Calculated properties

Within binary-encounter-Bethe (BEB) theory on Hartree-Fock orbitals with an ωB97M-V threshold, gaseous NbFCl (name: chlorofluoroniobium) (remark: not checked against measurements; Hartree-Fock's electronic state may differ from DFT's) is found to have a total electron-impact ionization cross section at 70 eV of 8.57 Å², a total electron-impact ionization cross section at 100 eV of 8.42 Å², a total electron-impact ionization cross section at 200 eV of 6.84 Å², a total electron-impact ionization cross section at 500 eV of 4.12 Å² and a total electron-impact ionization cross section at 1000 eV of 2.53 Å².